{"compound": "bare Co(0001)", "system": "reaction Hf(NMe2)4 → C8H23HfN4* + H* (by C-H scission; Hf(NMe2)4 = tetrakis(dimethylamido)hafnium) at a full inhibitor layer of ethanol (bound by EtOH → C2H5O* + ½ H2; 5.4 per nm²), less one molecule per cell,, 1.47 nm² cell", "method": "r2SCAN+rVV10", "remark": "the reference layer relaxed to a lower form", "Bader partial charge on the reacting C atom in the transition-state structure [e]": 0.32, "Bader partial charge on the reacting H atom in the transition-state structure [e]": -0.19}